{"compound": "rhombohedral Ta2Nb2WC5", "space_group": "R-3m", "system": "+2% (0001) biaxial strain, out-of-plane dimension fixed", "method": "PET-MAD-S 1.6 (machine-learned potential)", "strain energy [meV per atom]": 15.16, "average in-plane stress (tensile positive) [GPa]": 10.79}
{"compound": "cubic Mg2Fe2OF6", "space_group": "Fd-3m", "method": "PBE+U", "maximum site-projected spin moment [Bohr magnetons]": 3.780}
{"compound": "B1 BaSe", "system": "+0.8% isotropic strain within the (001) plane", "method": "HSE", "calculated direct band gap [eV]": 3.215, "experimental value": "unstrained BaSe (NaCl type, Fm-3m): smallest direct gap = 3.66 eV (single crystal, 2 K, direct gap at X point)"}
{"compound": "cubic BaSrFeBiO6", "space_group": "F-43m", "system": "under 4 GPa pressure", "method": "HSE", "remark": "not the ground state", "maximum site-projected spin moment [Bohr magnetons]": 3.095}
{"compound": "rhombohedral PdGeO2", "space_group": "R-3m", "system": "+2.4% isotropic strain within the (0001) plane", "method": "vdW-DF-cx", "density of states within about 0.2 eV of the Fermi energy [states/eV per atom]": 0.586, "mean Fermi speed [10⁵ m/s]": 2.736}
{"compound": "RuCoNiSi6", "space_group": "P3m1", "method": "r²SCAN", "remark": "doubtful: it includes the strain energy of another functional's geometry", "ΔEf [eV per atom]": -0.35}
{"compound": "YNiO3", "space_group": "R-3c", "method": "revPBE", "ΔEf [eV per atom]": -2.07}
{"compound": "SnCSi2O8", "space_group": "C2", "system": "at 4 GPa", "method": "GGA-PBE", "average volume per atom [Å3/atom]": 11.6}
{"compound": "V3Sb2O8", "space_group": "P21/c", "method": "PBE+U", "magnetization M [μ_B/atom]": 0.39}
{"compound": "orthorhombic As3AlB2N6", "space_group": "Amm2", "method": "DFT-LDA", "remark": "doubtful", "density of states within about 0.4 eV of the Fermi energy [states/eV per atom]": 0.251}
{"compound": "hexagonal NbWSe4", "space_group": "P-6m2", "system": "-3.6% (0001) biaxial strain, out-of-plane dimension fixed", "method": "GFN1-xTB (tight binding)", "density of states within about 0.2 eV of the Fermi energy [states/eV per atom]": 0.797, "strain energy [meV per atom]": 23.78, "average in-plane stress (tensile positive) [GPa]": -6.143}
{"compound": "trigonal Ga5AlP5Sb", "space_group": "P3m1", "system": "lattice parameters set to Ga5AlAs5Sb values", "method": "GGA-PBEsol", "Hill-averaged shear modulus GH [GPa]": 40.70, "Young's modulus (Voigt–Reuss–Hill average) [GPa]": 95.08, "C11 [GPa]": 106.3, "C12 [GPa]": 23.04, "C13 [GPa]": 12.39, "C33 [GPa]": 121.2}
{"compound": "trigonal Sn4S3Se4Te", "space_group": "P3m1", "method": "DFT-LDA", "density of states within about 0.4 eV of the Fermi energy [states/eV per atom]": 0.164}
{"compound": "L12 Pt3Ag", "space_group": "Pm-3m", "method": "GGA-PBEsol", "incompressibility [GPa]": 240}
{"compound": "tetragonal YTaO4", "space_group": "I41md", "method": "GGA-PBE", "ρ_calc [g/cc]": 6.867, "mean nearest-neighbour (NN) spacing [angstrom]": 2.019, "unit-cell parameter a [angstrom]": 6.971, "c-axis length [angstrom]": 6.645, "mean Y-site bond distance (CN = 6) [angstrom]": 2.252, "experimental value": "YTaO4 (phase not stated): density = 7.5 g/cm³ (Nb-activated phosphor)"}
{"compound": "MnCoB2", "space_group": "Pmn21", "method": "PET-OMat-S (machine-learned potential)", "remark": "without LO-TO splitting", "highest-frequency Γ mode without LO–TO splitting [1/cm]": 728}